Relaxed structures from a DFT study of O on P's site at the In core of the 90° Shockley partial in InP (F-43m)

They can include metastable forms and reference structures, such as a clean host or a free molecule. Learned potentials proposed many of the starting structures, and made any amorphous part.

The defect in the dipole's cell (In288OP287, charge +2, net moment 1 μB), relaxed in r2SCAN:
576
Lattice="20.4103 -20.5032 0.021 22.9027 20.5032 -0.0398 0 0 16.707" pbc="T T T"
P 16.28 -14.086 0.012
P 11.415 -10.656 0.03
P 18.677 -10.676 0.008
In 13.833 -9.771 0.022
P 21.141 -7.263 0.004
P 28.307 -7.267 0.003
P 13.876 -7.182 0.021
In 8.948 -6.374 0.017
In 16.334 -6.404 0.009
In 23.551 -6.4 0.001
In 30.705 -6.427 0.024
P 30.784 -3.862 0.011
P 37.698 -3.925 0
P 8.854 -3.817 0.014
P 16.493 -3.847 -0.003
P 23.694 -3.837 -0.003
In 3.97 -2.98 0.01
In 18.938 -2.987 0.004
P 19.308 -0.444 0.034
In 1.109 0.428 -0.002
In 21.732 0.444 -0.001
P 36.879 2.94 -0.006
P 22.057 2.989 -0.003
In 17.403 3.928 -0.007
In 24.481 3.867 -0.009
P 24.594 6.421 -0.003
P 31.881 6.366 0.042
P 17.448 6.461 0.004
In 19.842 7.296 -0.004
In 27.017 7.267 0.002
In 34.305 7.258 -0.002
P 12.652 9.798 -0.012
P 19.846 9.842 0.005
P 27.053 9.829 -0.003
In 15.046 10.635 0.034
In 22.242 10.701 -0.008
In 29.472 10.683 0.01
P 29.441 13.248 -0.012
P 22.188 13.256 -0.013
In 17.397 14.032 -0.002
In 24.592 14.107 -0.019
In 19.644 17.498 -0.03
P 3.539 -0.44 0.055
In 14.713 0.621 0.127
In 31.863 3.785 0.114
P 15.01 13.181 0.089
In 33.188 -3.084 0.29
In 12.071 0.835 0.833
P 33.934 -0.612 0.903
P 36.008 -0.625 1.743
P 12.741 -3.583 1.989
P 30.044 -0.495 2.006
In 25.379 0.448 1.993
In 40.857 0.451 2.042
P 11.416 3.002 2.005
In 6.762 3.882 2.042
In 9.061 7.28 2.033
P 17.627 -17.504 2.091
In 20.037 -16.647 2.096
P 19.914 -14.093 2.094
P 27.088 -14.076 2.074
In 15.028 -13.262 2.1
In 22.318 -13.239 2.092
P 15.036 -10.677 2.1
P 22.288 -10.683 2.089
P 29.453 -10.685 2.079
In 31.859 -9.892 2.087
In 17.466 -9.828 2.099
In 24.686 -9.821 2.089
In 10.218 -9.748 2.123
P 31.847 -7.357 2.094
P 17.522 -7.258 2.106
P 24.723 -7.267 2.087
P 10.235 -7.149 2.111
In 19.95 -6.41 2.095
In 27.123 -6.422 2.086
In 12.653 -6.224 2.081
P 27.228 -3.864 2.077
P 5.239 -3.815 2.109
P 20.102 -3.848 2.101
In 36.518 -3.138 2.104
In 22.528 -2.971 2.083
In 29.624 -3.037 2.094
In 7.665 -2.926 2.148
In 15.292 -2.948 2.054
P 22.933 -0.429 2.063
In 4.768 0.435 2.126
In 18.183 0.433 2.146
P 4.398 2.979 2.071
P 18.482 2.979 2.09
P 25.701 2.995 2.066
In 35.543 3.723 2.081
In 28.159 3.83 2.075
In 13.775 3.94 2.051
In 20.887 3.854 2.09
P 35.506 6.323 2.071
P 20.997 6.409 2.088
P 28.242 6.398 2.084
P 13.839 6.467 2.079
In 30.676 7.248 2.135
In 16.245 7.266 2.094
In 23.402 7.282 2.087
P 16.246 9.808 2.116
P 23.437 9.841 2.084
P 30.71 9.834 2.1
In 18.638 10.666 2.095
In 25.849 10.7 2.084
P 18.589 13.217 2.096
P 25.818 13.262 2.074
In 20.975 14.089 2.078
In 28.233 14.127 2.082
P 20.844 16.645 2.059
In 23.232 17.513 2.051
P 22.858 20.061 2.051
In 34.228 -6.534 2.224
P 7.231 -0.39 2.206
P 15.759 -0.438 2.186
P 33.03 2.888 2.251
P 34.168 -3.997 2.412
In 32.349 0.419 2.649
In 28.823 0.431 4.039
In 37.087 0.431 3.992
P 26.436 -0.439 4.131
P 39.569 -0.435 4.056
P 14.854 2.91 4.121
P 36.85 2.974 4.15
P 7.913 3.05 4.141
In 39.29 3.842 4.131
In 10.271 3.933 4.134
P 10.27 6.465 4.114
P 24.45 16.651 4.143
In 19.643 17.529 4.135
P 21.236 -17.519 4.181
In 23.631 -16.656 4.183
P 16.275 -14.1 4.181
P 23.509 -14.105 4.179
In 18.697 -13.248 4.18
In 25.901 -13.25 4.173
P 11.42 -10.671 4.198
P 18.679 -10.687 4.181
P 25.858 -10.701 4.175
In 28.253 -9.872 4.17
In 13.831 -9.76 4.175
In 21.093 -9.833 4.178
P 21.143 -7.274 4.178
P 28.252 -7.332 4.175
P 13.863 -7.164 4.16
In 30.663 -6.59 4.188
In 16.32 -6.369 4.189
In 23.549 -6.405 4.174
In 9.056 -6.189 4.199
P 30.642 -4.067 4.167
P 37.708 -3.9 4.205
P 16.431 -3.801 4.198
P 23.689 -3.849 4.169
P 9.142 -3.557 4.201
In 3.951 -2.993 4.186
In 18.903 -2.981 4.184
In 26.095 -2.987 4.163
In 11.758 -2.671 4.179
P 3.571 -0.447 4.187
P 19.327 -0.442 4.229
In 14.439 0.335 4.23
In 1.155 0.435 4.158
In 21.77 0.44 4.172
P 22.072 2.988 4.17
P 29.351 2.95 4.185
In 17.263 3.802 4.16
In 24.497 3.862 4.157
P 17.387 6.364 4.179
P 24.613 6.424 4.167
P 31.877 6.357 4.245
In 19.789 7.241 4.172
In 34.308 7.24 4.166
In 12.658 7.302 4.162
In 27.035 7.29 4.168
P 12.643 9.833 4.173
P 19.823 9.798 4.178
P 27.088 9.862 4.167
In 15.054 10.621 4.211
In 22.22 10.676 4.171
In 29.511 10.751 4.178
P 22.178 13.234 4.165
P 29.534 13.342 4.162
In 17.398 14.048 4.189
In 24.581 14.094 4.159
In 8.431 0.534 4.283
In 31.847 3.776 4.334
P 15.029 13.157 4.266
O 12.488 -0.596 4.378
In 32.927 -3.121 4.49
P 32.248 -0.632 5.128
In 10.992 0.454 5.5
P 30.169 -0.63 5.949
P 36.122 -0.499 6.136
In 40.823 0.437 6.145
P 11.46 2.941 6.142
In 29.585 -3.126 6.24
In 7.646 -2.924 6.249
In 25.343 0.461 6.245
In 20.872 3.844 6.248
In 6.774 3.875 6.246
In 13.797 3.892 6.195
In 28.123 3.858 6.245
P 13.833 6.429 6.237
In 9.073 7.273 6.216
P 25.815 13.251 6.244
In 20.976 14.096 6.249
In 28.229 14.114 6.242
P 20.841 16.655 6.226
In 23.23 17.524 6.227
P 22.858 20.073 6.19
P 17.604 -17.514 6.262
In 20.023 -16.66 6.266
P 19.903 -14.103 6.271
P 27.096 -14.08 6.264
In 15.069 -13.219 6.269
In 22.31 -13.25 6.268
P 22.279 -10.692 6.269
P 29.456 -10.688 6.259
P 15.05 -10.648 6.258
In 31.856 -9.872 6.288
In 10.215 -9.763 6.284
In 17.48 -9.818 6.267
In 24.677 -9.83 6.26
P 17.532 -7.255 6.262
P 24.71 -7.278 6.264
P 31.847 -7.335 6.3
P 10.233 -7.168 6.28
In 27.112 -6.452 6.266
In 19.959 -6.41 6.266
In 12.666 -6.297 6.263
P 20.107 -3.852 6.261
P 27.192 -3.899 6.263
P 5.231 -3.831 6.263
P 12.76 -3.697 6.306
In 22.532 -2.979 6.259
In 36.509 -3.046 6.276
In 15.261 -2.95 6.33
P 7.118 -0.411 6.283
P 22.928 -0.437 6.259
In 4.708 0.436 6.282
In 18.086 0.436 6.285
P 4.402 2.984 6.251
P 18.451 2.973 6.252
P 25.68 3.004 6.254
In 35.636 3.847 6.279
P 20.989 6.401 6.258
P 28.229 6.419 6.264
P 35.555 6.409 6.255
In 16.233 7.253 6.266
In 23.398 7.271 6.251
In 30.661 7.27 6.308
P 16.243 9.797 6.297
P 23.435 9.831 6.256
P 30.701 9.847 6.272
In 18.637 10.652 6.265
In 25.848 10.689 6.253
P 18.597 13.202 6.267
In 34.239 -6.525 6.369
P 15.596 -0.4 6.379
P 33.216 2.943 6.432
P 34.192 -3.983 6.486
In 33.842 0.467 6.822
P 10.748 -0.425 8.012
In 29.122 0.437 8.191
In 37.36 0.406 8.168
In 10.312 3.87 8.235
In 25.898 -13.205 8.334
P 25.878 -10.657 8.346
In 28.281 -9.824 8.345
P 13.891 -7.224 8.33
P 23.696 -3.84 8.35
In 26.104 -2.961 8.344
In 11.294 -2.928 8.309
P 19.319 -0.451 8.33
P 39.749 -0.451 8.277
P 26.631 -0.432 8.258
In 1.134 0.431 8.337
In 21.74 0.442 8.325
P 36.877 2.939 8.346
P 7.952 2.988 8.323
P 22.054 2.988 8.338
P 29.385 2.978 8.311
P 14.945 3.133 8.336
In 17.362 3.897 8.349
In 24.479 3.867 8.338
In 39.291 3.856 8.324
P 10.271 6.415 8.287
P 24.593 6.422 8.346
In 12.656 7.262 8.327
In 19.826 7.281 8.349
In 34.304 7.252 8.348
P 12.651 9.797 8.34
P 27.054 9.831 8.348
In 22.238 10.695 8.344
P 22.189 13.253 8.338
P 29.449 13.255 8.341
In 17.396 14.03 8.35
In 24.594 14.108 8.332
P 24.469 16.666 8.313
In 19.643 17.497 8.321
P 21.23 -17.519 8.353
In 23.624 -16.655 8.355
P 16.278 -14.087 8.362
P 23.516 -14.098 8.353
In 18.699 -13.239 8.361
P 11.415 -10.664 8.377
P 18.675 -10.677 8.36
In 13.84 -9.801 8.354
In 21.091 -9.826 8.357
P 21.141 -7.265 8.358
P 28.307 -7.27 8.355
In 8.959 -6.366 8.374
In 16.337 -6.413 8.358
In 23.55 -6.401 8.354
In 30.705 -6.429 8.377
P 16.496 -3.854 8.368
P 30.784 -3.863 8.364
P 37.697 -3.926 8.353
P 8.871 -3.802 8.367
In 3.978 -2.978 8.357
In 18.939 -2.994 8.357
P 3.575 -0.435 8.382
In 8.297 0.437 8.365
P 17.427 6.436 8.357
P 31.879 6.363 8.393
In 27.016 7.269 8.354
P 19.84 9.831 8.357
In 15.046 10.633 8.385
In 29.473 10.689 8.363
P 15.009 13.179 8.442
In 14.64 0.628 8.514
In 31.863 3.782 8.466
In 33.187 -3.084 8.643
P 33.932 -0.612 9.257
In 11.955 0.617 9.974
P 36.006 -0.625 10.096
P 12.749 -3.754 10.317
In 25.379 0.447 10.34
P 17.626 -17.501 10.441
In 20.038 -16.646 10.442
P 19.914 -14.092 10.445
P 27.087 -14.053 10.413
In 22.319 -13.239 10.44
P 22.287 -10.683 10.442
P 29.457 -10.692 10.425
In 31.861 -9.892 10.441
In 24.687 -9.822 10.438
P 31.848 -7.357 10.447
P 24.723 -7.267 10.441
In 19.949 -6.412 10.448
In 27.123 -6.424 10.438
In 12.668 -6.336 10.399
P 27.227 -3.865 10.43
In 15.26 -2.971 10.422
In 22.531 -2.972 10.435
In 29.623 -3.038 10.448
P 30.04 -0.496 10.361
P 22.932 -0.429 10.401
In 18.244 0.44 10.44
In 40.857 0.453 10.384
P 4.403 2.98 10.417
P 18.489 2.987 10.435
P 25.698 2.993 10.413
P 11.42 3.068 10.378
In 35.542 3.721 10.434
In 28.157 3.825 10.425
In 6.756 3.913 10.379
In 20.895 3.86 10.432
In 13.785 3.97 10.435
P 35.505 6.319 10.424
P 20.999 6.413 10.439
P 28.237 6.392 10.435
P 13.84 6.491 10.439
In 9.072 7.27 10.369
In 16.25 7.276 10.449
In 23.403 7.284 10.437
P 23.436 9.842 10.436
In 18.641 10.67 10.447
In 25.848 10.7 10.436
P 18.59 13.22 10.448
P 25.816 13.262 10.426
In 20.977 14.091 10.429
In 28.23 14.126 10.432
P 20.845 16.647 10.41
In 23.233 17.515 10.4
P 22.857 20.062 10.379
In 15.027 -13.266 10.454
P 15.033 -10.684 10.451
In 10.209 -9.775 10.473
In 17.464 -9.834 10.452
P 17.521 -7.265 10.458
P 10.226 -7.185 10.462
P 5.231 -3.814 10.461
P 20.105 -3.849 10.453
In 36.517 -3.137 10.456
In 7.651 -2.922 10.487
P 15.836 -0.455 10.478
P 7.269 -0.376 10.54
In 4.8 0.437 10.454
In 30.672 7.236 10.486
P 16.249 9.815 10.469
P 30.701 9.819 10.451
In 34.229 -6.534 10.576
P 33.029 2.886 10.604
P 34.168 -3.997 10.765
In 32.346 0.417 11.004
P 12.369 -0.472 12.254
In 37.091 0.432 12.345
P 39.575 -0.432 12.405
In 28.817 0.429 12.394
P 21.229 -17.517 12.529
In 23.624 -16.655 12.527
P 16.273 -14.095 12.54
P 23.509 -14.104 12.528
In 18.697 -13.248 12.534
In 25.898 -13.242 12.519
P 18.677 -10.687 12.537
P 25.857 -10.695 12.526
In 28.255 -9.875 12.516
In 13.833 -9.78 12.536
In 21.092 -9.832 12.532
P 21.14 -7.272 12.534
P 28.253 -7.334 12.526
P 13.863 -7.193 12.521
In 30.664 -6.59 12.541
In 16.314 -6.382 12.539
In 23.548 -6.406 12.528
P 30.642 -4.067 12.521
P 16.436 -3.812 12.543
P 23.687 -3.848 12.524
In 3.941 -2.989 12.537
In 18.906 -2.978 12.532
In 26.094 -2.987 12.517
In 11.62 -2.94 12.466
P 3.548 -0.445 12.495
P 26.426 -0.438 12.486
In 1.138 0.436 12.489
In 21.782 0.44 12.514
P 29.347 2.947 12.538
P 14.93 2.994 12.489
P 22.077 2.989 12.514
P 36.85 2.975 12.503
P 7.868 3.124 12.495
In 39.29 3.846 12.485
In 17.326 3.853 12.525
In 24.5 3.859 12.506
In 10.254 3.959 12.5
P 17.411 6.402 12.535
P 24.611 6.421 12.517
P 10.262 6.49 12.473
In 34.305 7.232 12.52
In 12.655 7.308 12.528
In 19.81 7.261 12.528
In 27.032 7.281 12.52
P 12.645 9.84 12.529
P 19.831 9.813 12.531
P 27.077 9.85 12.519
In 22.228 10.683 12.525
In 29.499 10.727 12.531
P 22.179 13.24 12.518
P 29.506 13.311 12.515
In 17.4 14.051 12.542
In 24.58 14.096 12.512
P 24.443 16.652 12.495
In 19.645 17.531 12.486
P 11.418 -10.683 12.552
In 9.024 -6.254 12.553
P 37.71 -3.897 12.558
P 9.056 -3.64 12.556
P 19.342 -0.439 12.556
In 14.73 0.442 12.581
P 31.874 6.351 12.598
In 15.056 10.626 12.566
P 15.031 13.161 12.619
In 8.298 0.607 12.685
In 31.844 3.771 12.688
In 32.927 -3.12 12.844
P 32.247 -0.631 13.483
In 10.786 0.592 13.911
P 30.166 -0.63 14.303
P 36.126 -0.497 14.49
In 40.825 0.437 14.498
P 11.435 3.013 14.547
P 22.86 20.077 14.538
P 17.603 -17.513 14.615
In 20.021 -16.66 14.619
P 19.905 -14.103 14.625
P 27.079 -14.054 14.625
In 22.312 -13.25 14.62
In 15.068 -13.212 14.632
P 22.281 -10.692 14.622
P 29.454 -10.674 14.614
P 15.046 -10.639 14.632
In 31.856 -9.868 14.644
In 10.213 -9.775 14.638
In 17.478 -9.816 14.623
In 24.68 -9.833 14.616
P 17.527 -7.253 14.62
P 24.711 -7.279 14.619
P 10.23 -7.185 14.636
In 27.113 -6.454 14.618
In 19.954 -6.405 14.621
In 12.669 -6.318 14.631
P 27.192 -3.899 14.617
P 5.203 -3.846 14.618
P 20.105 -3.845 14.614
P 12.748 -3.727 14.643
In 29.584 -3.126 14.595
In 22.531 -2.974 14.613
In 36.511 -3.045 14.63
In 7.607 -2.925 14.62
P 6.968 -0.434 14.619
P 22.91 -0.43 14.623
In 4.599 0.43 14.628
In 25.332 0.461 14.603
P 4.37 2.986 14.606
P 18.492 2.983 14.609
P 25.675 3.003 14.609
In 35.638 3.848 14.634
In 6.73 3.907 14.604
In 13.815 3.882 14.582
In 20.901 3.851 14.603
In 28.119 3.855 14.6
P 13.837 6.427 14.595
P 21.002 6.408 14.612
P 28.226 6.415 14.618
P 35.555 6.41 14.612
In 9.06 7.289 14.571
In 16.235 7.261 14.624
In 23.408 7.273 14.606
P 23.435 9.831 14.611
P 30.698 9.838 14.626
In 18.64 10.657 14.62
In 25.847 10.684 14.608
P 18.598 13.206 14.621
P 25.804 13.244 14.599
In 20.977 14.099 14.603
In 28.216 14.102 14.597
P 20.84 16.658 14.58
In 23.228 17.526 14.581
P 31.848 -7.331 14.654
In 34.241 -6.523 14.722
In 15.256 -2.948 14.655
P 15.724 -0.414 14.737
In 18.17 0.439 14.65
In 30.659 7.264 14.663
P 16.245 9.804 14.652
P 34.194 -3.98 14.84
P 33.217 2.944 14.786
In 33.844 0.467 15.175
P 10.45 -0.506 16.243
In 29.119 0.439 16.545
In 37.365 0.407 16.524
In 11.269 -2.925 16.618
P 26.627 -0.43 16.613
P 39.755 -0.449 16.634
In 10.268 3.925 16.625
P 21.22 -17.521 16.711
In 23.612 -16.653 16.716
P 23.512 -14.097 16.712
In 18.702 -13.238 16.716
In 25.894 -13.206 16.708
P 25.877 -10.658 16.707
In 21.092 -9.825 16.71
In 28.278 -9.82 16.702
In 26.103 -2.961 16.698
In 8.113 0.438 16.695
P 7.921 3 16.663
P 29.384 2.98 16.666
P 15.021 3.141 16.69
In 39.293 3.856 16.679
P 10.258 6.456 16.653
In 12.66 7.263 16.682
P 24.463 16.664 16.67
